When Cs2RbTe2 (C2/m) is calculated with r²SCAN+rVV10, the net moment is 0.0 μB per atom.
When CdPRb (P63/mmc) is calculated with HSEsol, the net moment is 0.0 μB per atom.
When Sr2ZrGeO6 (Fm-3m) is calculated with r²SCAN, the net moment is 0.0 μB per atom.
When SSe2SnTi (Pnma) is calculated with HSE06+D3, the net moment is 0.0 μB per atom.
We ran r²SCAN on Ca3Au2In (P4/mmm) and found that its net moment is 0.0 μB per atom.
When Cu3KSe2 (C2/m) is calculated with r²SCAN, the net moment is 0.0 μB per atom.
We ran HSE on Br4CuGa (P-42c) and found that its net moment is 0.0 μB per atom.
We ran r²SCAN on Ag2GeRaS4 (I-42m) and found that its net moment is 0.0 μB per atom.
When CuScSe3Sr (Cmcm) is calculated with r²SCAN, the net moment is 0.0 μB per atom.
We ran r²SCAN on CCo2MnTi (P4/mmm) and found that its net moment is 1.3 μB per atom.
We ran r²SCAN on CoH3Lu (Cmcm) and found that its net moment is 0.0 μB per atom.
We ran r²SCAN on Ge2RhSc (Pnma) and found that its net moment is 0.0 μB per atom.
When Cd2Ge2Sr (I4/mmm) is calculated with r²SCAN, the net moment is 0.0 μB per atom.
We ran r²SCAN+U on H2Mn5O10 (Cm) and found that its net moment is 0.2 μB per atom.
When I6PdPt2 (P-1) is calculated with r²SCAN+rVV10, the net moment is 0.0 μB per atom.
We ran r²SCAN+rVV10 on Bi2Mg2Sr (P-3m1) and found that its net moment is 0.0 μB per atom.
When SrNiTeO6 (P312) is calculated with r²SCAN+U, the net moment is 0.0 μB per atom.
When CuInP2Se6 (P31c) is calculated with r²SCAN, the net moment is 0.0 μB per atom.
When BaI2 (Fm-3m) is calculated with GGA-PBE, the net moment is 0.0 μB per atom.
We ran r²SCAN+rVV10 on MoS8Ta3 (R3m) and found that its net moment is 0.1 μB per atom.
We ran HSE on H3KMg (R-3) and found that its net moment is 0.0 μB per atom.
We ran r²SCAN on Cu2Sb-type MnZnSb (P4/nmm) and found that its net moment is 0.0 μB per atom.
We ran HSE on GaLiMg2Se4 (I-4) and found that its net moment is 0.0 μB per atom.
We ran r²SCAN+rVV10 on Ba4Cr2S4I5 (I4/m) and found that its net moment is 0.0 μB per atom.